crystal & symmetry & case & functional & remark & result \\
\hline
In2Te3 & - & nanosheet, +2% in-plane biaxial strain & PBE+D2 & doubtful & mean density of states in a window of roughly ±0.2 eV centred on EF 0.407 states/eV per atom \\
ZrHfPb2O6 & P4/mmm & - & HSE06 & - & calculated minimum direct band gap 3.491 eV \\
Pt2Si & P-62m & +2.4% uniaxial strain along [0001] & r2SCAN+rVV10 & - & mean density of states in a window of roughly ±0.2 eV centred on EF 0.201 states/eV per atom; energy relative to the unstrained structure 3.122 meV per atom; uniaxial normal stress (compression negative) 2.983 GPa \\
Cd9Ag2Co2 & Fmm2 & - & PBE & - & total magnetic moment per atom 0.25 μB/atom \\